Computed values

compound; space group; system; theory; remark; result
(101) face of alpha-cristobalite SiO₂ carrying 4.9 hydroxyls per square nanometre as single silanols; -; "Hf atom (in C8H13HfO; bonded to O and 6 C, and to O of the surface) of the adsorbed product of the step O-H* + Hf(MeCp)2Me(OMe) → O-Hf(MeCp)Me(OMe)* + MeCpH, areal coverage of 0.61 per square nanometer"; r2SCAN+rVV10; the product may have lower forms; "d(Hf–O) 1.94 Å; shortest Hf-C bond distance 2.21 Å; maximum Hf–C bond length 2.52 Å; distance from adsorbate Hf to the bonded surface O atom 1.95 Å; Δz above the uppermost heavy atom of the adsorbate-free surface 1.6 Å"
InGaZnO₄ (amorphous, low density, 5.53 g/cm³); -; "In atom (with a share of the trapped electrons; neighbours O at 2.18, 2.20, 2.22 and 2.25 Å; nearest metal In at 2.80 Å; 2.76 Å from the defect) at interstitial H (charge -1; as a hydroxyl; nearest metals Ga at 2.4 Å, In at 2.6 Å, In at 2.8 Å, Ga at 2.8 Å and In at 2.8 Å)"; HSE06 ΔSCF on r2SCAN geometries; "not checked against measurements; a learned potential made the glass; the structure isn't a minimum in HSE06; metals trap two of the electrons, and in HSE06 such forms are almost never as stable as charge +1; includes a lasting rearrangement of the glass; without the cell's charged background, about 0.2 eV higher per unit of positive charge"; EB(In 3d) − ⟨EB(In 3d, defect-free film)⟩ 0.04 eV
Si(001)-(2×1):H surface with SB steps of the rebonded type, bare only at the reaction site; -; reaction GeH3CH3(g) → GeH2CH3* + H* (dissociative adsorption) at two neighbouring rebonded atoms at a step's foot (bare Si and bare Si), 4.73 nm² surface cell; transition-state theory on RPBE//r2SCAN+rVV10; r2SCAN+rVV10 missed its lab check on barriers; "log10 of the reaction rate per free site in s⁻¹ from the gas at 1 Torr and 400 °C 1.3; log10 of the reaction rate per free site in s⁻¹ from the gas at 1 Torr and 600 °C 1.5; log10 of the reaction rate per free site in s⁻¹ from the gas at 1 Torr and 800 °C 1.7; log10 of the reaction rate per free site in s⁻¹ from the gas at 1 Torr and 1000 °C 1.8"
MoOF₄(ads) on Mo(321); -; -; rev-vdW-DF2; "this method missed its lab check; some starts fell apart, so it may be short-lived"; "adsorption energy (negative values indicate binding) -4.41 eV; E_form using solid Mo and HF, H₂O and H₂ gases as references -5.66 eV"
monoclinic HfO2; P21/c; interstitial Ru, charge +2, spin 1, about Ci symmetry, nucleus: Hf with 7 O at 2.02 to 2.29 Å, 4.73 Å from the atom with the most spin, mean of 2 alike; DD-PBE0 on HSE06 geometries; "hardly checked against measurements for such a metal; the ground state is unsure; the isotropic part lacks core polarization"; "¹⁷⁷Hf Fermi contact hyperfine interaction 4.16 MHz; axial hyperfine constant b of hafnium-177 with A∥ = a + 2b 0.55 MHz"
Langmuir–Hinshelwood step CH* + O* → C* + OH* on Ru(101̄1); -; -; r2SCAN+rVV10//rev-vdW-DF2; not checked against measurements; reaction energy with each species adsorbed separately 0.38 eV
isolated neutral Se–Pd atom pair; -; state: lowest found, energy reference: free atoms; scalar-relativistic Hartree-Fock; not checked against measurements; "interaction potential at an internuclear distance of 0.8 Å 457.1 eV; interaction potential at an internuclear distance of 0.9 Å 287.3 eV; interaction potential at an internuclear distance of 1 Å 178.1 eV; interaction potential at an internuclear distance of 1.1 Å 109.5 eV; interaction potential at an internuclear distance of 1.2 Å 67.98 eV; interaction potential at an internuclear distance of 1.3 Å 42.57 eV"